First-principles data

## AgNiZn2 intermetallic (#123)
DFT (PBEsol) results
lowest Γ-point phonon frequency excluding acoustic modes (imaginary reported as negative): 113.5 cm^-1
phonon-limited in-plane resistivity ρab at 300 K: 8.151 μΩ·cm
c-axis electron-phonon resistivity at 300 K: 6.339 μΩ·cm
λe-ph: 0.301
electron MFP at 300 K: 12.29 nm

## mercury fluoride HgF (#139)
LDA+SOC results
lowest Γ-point phonon frequency excluding acoustic modes (imaginary reported as negative): 45.42 cm^-1

## tetragonal BaO2, uniaxial [110] strain of +1.5%
DFT (PBEsol) results
lowest Γ-point phonon frequency excluding acoustic modes (imaginary reported as negative): 125.7 cm^-1

## BaTlO6I (P312)
DFT (PBEsol) results
lowest Γ-point phonon frequency excluding acoustic modes (imaginary reported as negative): 61.47 cm^-1
orientationally averaged electronic relative permittivity εr,∞: 3.866
directionally averaged long-wavelength refractive index: 1.966

## Al2B6N5P3 (#156), -1.5% isotropic strain within the (0001) plane
DFT (r2SCAN) results
lowest Γ-point phonon frequency excluding acoustic modes (imaginary reported as negative): 96.18 cm^-1

## Br5Cs2HfI (#107), uniaxial [110] strain of -1%
DFT (r2SCAN) results
lowest Γ-point phonon frequency excluding acoustic modes (imaginary reported as negative): 22.78 cm^-1
orientationally averaged electronic relative permittivity εr,∞: 3.235
directionally averaged long-wavelength refractive index: 1.799

## Ca2ZrSnN4 (P2/m), at 4 GPa
hybrid DFT (HSE06) results
lowest Γ-point phonon frequency excluding acoustic modes (imaginary reported as negative): 108.4 cm^-1

## magnesium cadmium zinc telluride MgCdZnTe3 (#8)
DFT (PBEsol) results
lowest Γ-point phonon frequency excluding acoustic modes (imaginary reported as negative): 40.22 cm^-1
orientationally averaged electronic relative permittivity εr,∞: 7.618
lattice thermal conductivity (κxx + κyy + κzz)/3 at 300 K: 5.259 W/m-K
average lattice thermal conductivity of the isotopically pure crystal at 300 K: 5.365 W/m-K
directionally averaged long-wavelength refractive index: 2.760

## Zn3Ga intermetallic (#139)
DFT (r2SCAN) results
lowest Γ-point phonon frequency excluding acoustic modes (imaginary reported as negative): 95.85 cm^-1

## bixbyite In2O3 (Ia-3), +2.4% biaxial strain in the (001) plane, other dimensions held
DFT (PBEsol) results
lowest Γ-point phonon frequency excluding acoustic modes (imaginary reported as negative): 96.05 cm^-1

## CoSSb (#31), with the lattice vectors of CoAsS
DFT (r2SCAN) results
lowest Γ-point phonon frequency excluding acoustic modes (imaginary reported as negative): 134.3 cm^-1

## alpha-B, uniaxial [11-20] strain of -0.75%
DFT (r2SCAN) results
lowest Γ-point phonon frequency excluding acoustic modes (imaginary reported as negative): 488.0 cm^-1
lattice thermal conductivity (κxx + κyy + κzz)/3 at 300 K: 120.5 W/m-K
lattice thermal conductivity perpendicular to the c axis at 300 K: 92.85 W/m-K
κL along the c axis at 300 K: 175.9 W/m-K
average lattice thermal conductivity of the isotopically pure crystal at 300 K: 140.5 W/m-K
experiment: unstrained B (phase not stated): thermal conductivity 27 W/(m K) (300 K), thermal conductivity 27.6 W/(m K) (300 K); unstrained B (β-rhombohedral, R-3m): thermal conductivity 0.276 W/(cm K) (polycrystal, 300 K, recommended value, high purity)